Simulation summary

Q: What does DFT (r2SCAN) give for an O atom (bonded to 1 In, 1 Ga and 2 Zn; 3.00 Å from the defect) at interstitial H (charge -1; as H on metal; nearest metals Ga at 1.5 Å, Ga at 2.5 Å, Ga at 2.6 Å, Zn at 3.2 Å and Ga at 3.4 Å) in InGaZnO4 (amorphous, low density, 5.53 g/cm³) (remark: not checked against measurements; a learned potential made the glass; usually not the lowest form at this charge; includes a lasting rearrangement of the glass; without the cell's charged background, about 0.2 eV higher per unit of positive charge; with the core hole its sign may differ)?
A: The initial-state O 1s core-level binding energy shift relative to the O average in the defect-free film is -0.15 eV and the O 1s BE shift (initial state only, same atom, defective minus pristine) is 0.16 eV.